DFT results

crystal	case	theory	remark	shortest N-Mo distance (adsorbate N, surface Mo) [angstrom]	length of the longest C-N bond within the adsorbed species [angstrom]	N–N bond distance in the adsorbate [angstrom]
(CH3)2NNH2 adsorbed on Mo(110) precovered with 8.0 Cl per nm²	1.12 nm² cell	rev-vdW-DF2	the layer rearranges into a higher form than its reference, and a lower one may exist	2.37	1.46	1.45